compound, symmetry, case, functional, remark, result
TiIr (010), "Cmcm, no. 63", 4.1-Å-thick slab, DFT (r2SCAN), "doubtful: the cells may differ in a second way, such as a distortion that only some of them made, so their differences needn't come from the stated change", surface energy σ 2.35 J m-2
SnSe, "I4/m, no. 87", "Bi on the Sn site, sublattice concentration 1/12", SevenNet-0 (machine-learned potential), -, energy of substitution 0.29 eV
Sr₂PAt, "R-3m, no. 166", "neutral At on the Sr site, 28 atoms per supercell, pure elements as reference", DFT (r2SCAN), -, E_f 3.93 eV
RuCo₃NiAg₃, "P1, no. 1", -, PET-OMat-S (machine-learned potential), -, B0 139 GPa
Rb₂Na₂ThO₄, "C2/m, no. 12", "neutral H interstitial defect, 27 atoms per supercell, pure elements as reference", MACE-MPA-0+D3(BJ) (machine-learned potential), -, E_f -0.24 eV
HfNiAl (10-10), "P-62m, no. 189", 5.9-Å-thick slab, v2-sregTM, -, electronic density of states near the Fermi level (within about 0.2 eV) 0.842 states/eV per atom
HfPtSi₂, "Pmn2₁, no. 31", -, DFT (LDA), -, electronic density of states near the Fermi level (within about 0.2 eV) 0.277 states/eV per atom
CaLaPt₄In₂ (11-20), "P-6m2, no. 187", 6.9-Å-thick slab, HISS, -, work function φ 3.65 eV
A15 Mo₃Sn, "Pm-3n, no. 223", "Mg on the Mo site, sublattice concentration 1/24", PET-OMat-S (machine-learned potential), -, energy of substitution 0.97 eV
Ti₃Fe₈Pt, "P3m1, no. 156", "neutral vacant Ti site (next to 12 Fe and 4 Ti), 36 atoms per supercell, pure elements as reference", PET-OMat-S (machine-learned potential), -, E_f 3.52 eV
V2MoAu, P4/nmm, "(001) surface, 12.3 Å film", DFT (r2SCAN), -, average nearest-neighbour interatomic distance 2.644 Å; film thickness measured between the outermost atomic centers 10.56 Å; smallest interatomic separation 2.603 Å
YFeF₆ (001), "Fm-3m, no. 225", 4.1-Å-thick slab, HISS, -, valence band maximum below the vacuum level 9.36 eV
InGa₃N₂Sb₂, "Cm, no. 8", -, r2SCAN+SOC, -, electronic density of states near the Fermi level (within about 0.2 eV) 0.123 states/eV per atom
MnAl, P4/mmm, "Pb substituting for Al, 1 in 16", hybrid DFT (HSE06), doubtful: it includes the strain energy of another functional's geometry, energy of substitution 1.62 eV
CaNiSb₂, "P4/nmm, no. 129", "neutral Sb on the Ni site, 32 atoms per supercell, pure elements as reference", r2SCAN+rVV10, -, E_f 1.85 eV
TiNb4Mo5, P4/mmm, "(101) surface, 12.5 Å film", BEEF-vdW, -, electronic density of states near the Fermi level (within about 0.2 eV) 0.912 states/eV per atom